DFT results

[r2SCAN meta-GGA] YFe4Ga [F-43m]: Bader partial charge averaged over Y sites = 1.52 e, Bader partial charge averaged over Fe sites = -0.31 e, Bader partial charge averaged over Ga sites = -0.29 e
[r²SCAN+rVV10] (H3O)2SiF6·2H2O [P21/c]: Bader partial charge averaged over H sites = 0.67 e, Bader partial charge averaged over Si sites = 3.41 e, Bader partial charge averaged over O sites = -1.23 e, Bader partial charge averaged over F sites = -0.86 e
[r2SCAN meta-GGA] CaLa3Au2 intermetallic [Pmc2_1]: Bader partial charge averaged over Ca sites = 1.29 e, Bader partial charge averaged over La sites = 1.11 e, Bader partial charge averaged over Au sites = -2.31 e
[r2SCAN meta-GGA] Ga2SiF6 [Fm-3m]: Bader partial charge averaged over Ga sites = 0.93 e, Bader partial charge averaged over Si sites = 3.41 e, Bader partial charge averaged over F sites = -0.88 e
[r²SCAN+U+rVV10] indium titanium bromide (In4Ti3Br12) [Cm]: Bader partial charge averaged over In sites = 0.76 e, Bader partial charge averaged over Ti sites = 1.68 e, Bader partial charge averaged over Br sites = -0.67 e
[r2SCAN meta-GGA] ScCu4In [F-43m]: Bader partial charge averaged over Sc sites = 1.57 e, Bader partial charge averaged over Cu sites = -0.38 e, Bader partial charge averaged over In sites = -0.07 e
[r2SCAN meta-GGA] potassium hafnium oxide (K2Hf2O5) [Pnna]: Bader partial charge averaged over K sites = 0.84 e, Bader partial charge averaged over Hf sites = 2.66 e, Bader partial charge averaged over O sites = -1.40 e
[r²SCAN+U] potassium thallium molybdenum fluoride (KTl2MoF6) [Fm-3m]: Bader partial charge averaged over K sites = 0.88 e, Bader partial charge averaged over Tl sites = 0.89 e, Bader partial charge averaged over Mo sites = 2.14 e, Bader partial charge averaged over F sites = -0.80 e
[r²SCAN+rVV10] potassium palladium gold oxide (K5PdAuO2) [P4/mmm]: Bader partial charge averaged over K sites = 0.77 e, Bader partial charge averaged over Pd sites = -0.34 e, Bader partial charge averaged over Au sites = -0.87 e, Bader partial charge averaged over O sites = -1.32 e
[r2SCAN meta-GGA] zirconium titanium sulfide (ZrTi2S) [Pnma]: Bader partial charge averaged over Zr sites = 0.79 e, Bader partial charge averaged over Ti sites = 0.54 e, Bader partial charge averaged over S sites = -1.86 e
[r2SCAN meta-GGA] nickel platinum silicide (Ni5Pt2Si3) [Cmc2_1]: Bader partial charge averaged over Ni sites = -0.18 e, Bader partial charge averaged over Pt sites = -0.76 e, Bader partial charge averaged over Si sites = 0.82 e
[r²SCAN+rVV10] lanthanum iron antimonide (La3FeSb) [Pm-3m]: Bader partial charge averaged over La sites = 0.97 e, Bader partial charge averaged over Fe sites = -1.10 e, Bader partial charge averaged over Sb sites = -1.82 e
[r2SCAN meta-GGA] lanthanum manganese rhodium phosphide (La2Mn3RhP4) [P-4m2]: Bader partial charge averaged over La sites = 1.55 e, Bader partial charge averaged over Mn sites = 0.78 e, Bader partial charge averaged over Rh sites = -0.45 e, Bader partial charge averaged over P sites = -1.25 e
[r2SCAN meta-GGA] Sc4Mg5Zr [P4/mmm]: Bader partial charge averaged over Sc sites = 0.94 e, Bader partial charge averaged over Mg sites = -0.29 e, Bader partial charge averaged over Zr sites = -2.32 e
[r2SCAN meta-GGA] YAuAl4 [Cmcm]: Bader partial charge averaged over Y sites = 1.51 e, Bader partial charge averaged over Au sites = -3.67 e, Bader partial charge averaged over Al sites = 0.54 e
[r²SCAN+rVV10] cerium antimonide (CeSb) [P4/mmm]: Bader partial charge averaged over Ce sites = 1.29 e, Bader partial charge averaged over Sb sites = -1.29 e